Calculated properties

bare TiN(100) slab, reaction ZrCl4 → ZrCl3* + Cl* at a full inhibitor layer of aniline (bound by aniline → C6H6N* + ½ H2; 4.5 per nm²), 1.78 nm² supercell, gas pressure 10 Pa / transition-state theory on rev-vdW-DF2//r2SCAN+rVV10 (remark: not checked against measurements; from a constrained structure, not a true saddle; other bonds change too; the inhibitors move aside, over an unknown barrier; the product can fall back, so it assumes a further step that takes 1 s; the top may be a constrained point on the way into the layer; with estimated vibrations) / log10(net TOF / s⁻¹) at 150 °C, without competing reactions -18.5 / log10(net TOF / s⁻¹) at 250 °C, without competing reactions -17.1 / log10(net TOF / s⁻¹) at 350 °C, without competing reactions -16.4
bare ruthenium(0001), reaction Ru(EtCp)2 → C14H17Ru* + H* (by C-H scission; Ru(EtCp)2 = bis(ethylcyclopentadienyl)ruthenium) at a full inhibitor layer of phenol (bound by phenol → C6H5O* + ½ H2; 2.5 per nm²), 1.57 nm² supercell, gas pressure 10 Pa / transition-state theory on rev-vdW-DF2//r2SCAN+rVV10 (remark: not checked against measurements; assumes that the H is carried off; the inhibitors move aside, over an unknown barrier; with estimated vibrations) / log10(net TOF / s⁻¹) at 150 °C, without competing reactions -19.5 / log10(net TOF / s⁻¹) at 250 °C, without competing reactions -16.1 / log10(net TOF / s⁻¹) at 350 °C, without competing reactions -13.7
amorphous HfO$_{2}$ with no terminating surface groups, reaction Ru(dmbd)(CO)3 → Ru(dmbd)(CO)2* + CO (Ru(dmbd)(CO)3 = tricarbonyl(2,3-dimethylbutadiene)ruthenium), 1.19 nm² supercell, gas pressure 10 Pa / transition-state theory on HSE06-D3(BJ)//r2SCAN+rVV10 (remark: r2SCAN+rVV10 missed its lab check on sticking probabilities; a lower path may exist; one patch of a glass that a learned potential made) / log10(net TOF / s⁻¹) at 150 °C, without competing reactions -4.5 / log10(net TOF / s⁻¹) at 250 °C, without competing reactions -3.7 / log10(net TOF / s⁻¹) at 350 °C, without competing reactions -3.6 / log10(net TOF / s⁻¹) at 450 °C, without competing reactions -3.4
amorphous SiO$_{2}$ with 4.1×10¹⁴ OH/cm², reaction O-[C10H23Si]* + MoO2Cl2 → O-MoOCl2(O[C10H23Si])* at a full inhibitor layer of (dimethylamino)dimethyl(octyl)silane (bound by SiMe2(nOct)(NMe2) + H* → SiC10H23* + C2H7N; 2.8 per nm²), 1.45 nm² supercell, gas pressure 10 Pa / transition-state theory on rev-vdW-DF2//r2SCAN+rVV10 (remark: not checked against measurements; an unconfirmed saddle; one patch of a glass that a learned potential made; the product can fall back, so it assumes a further step that takes 1 s; the slab has a lower form; with estimated vibrations) / log10(net TOF / s⁻¹) at 250 °C, without competing reactions -16.6 / log10(net TOF / s⁻¹) at 400 °C, without competing reactions -14.5 / log10(net TOF / s⁻¹) at 550 °C, without competing reactions -14.3
bare W(110), reaction [C4H9S]* + LaCp3 → C5H5* + [C4H9S]La(C5H5)2 (LaCp3 = tris(cyclopentadienyl)lanthanum) at a full inhibitor layer of butanethiol (bound by BuSH → C4H9S* + ½ H2; 6.1 per nm²), 1.48 nm² cell, gas at 10 Pa / transition-state theory on r2SCAN+rVV10 (remark: not checked against measurements; an inhibitor lifts off the surface, over an unknown barrier; from a constrained structure, not a true saddle; the final products' energy is unknown; with estimated vibrations) / log10(net TOF / s⁻¹) at 150 °C, without competing reactions -84.9 / log10(net TOF / s⁻¹) at 250 °C, without competing reactions -69.2 / log10(net TOF / s⁻¹) at 350 °C, without competing reactions -58.5
Cu(100), with half a layer of Cl in fourfold hollows (c(2×2)), reaction HfCl4 → HfCl4 (which only trades Cl with the surface, and is left with no bond to it), 1.01 nm² cell, gas at 10 Pa / transition-state theory on optB88-vdW//r2SCAN+rVV10 (remark: r2SCAN+rVV10 missed its lab check on sticking probabilities; a product has no bond to the surface, and might desorb; the product can fall back, so it assumes a further step that takes 1 s) / log10(net TOF / s⁻¹) at 150 °C, without competing reactions -8.9 / log10(net TOF / s⁻¹) at 250 °C, without competing reactions -8.1 / log10(net TOF / s⁻¹) at 350 °C, without competing reactions -8.6 / log10(net TOF / s⁻¹) at 450 °C, without competing reactions -9.1